GGA-PBEsol gives HgW3 (space group Pm-3n) (at the lattice parameters of Ta3Hg) a frequency of the lowest Γ-point optical mode (negative values denote imaginary frequencies) of 32.17 cm^-1.
HSE gives HfInTi (space group P4/nmm) (at the lattice parameters of HfZrIn) a frequency of the lowest Γ-point optical mode (negative values denote imaginary frequencies) of -108.2 cm^-1.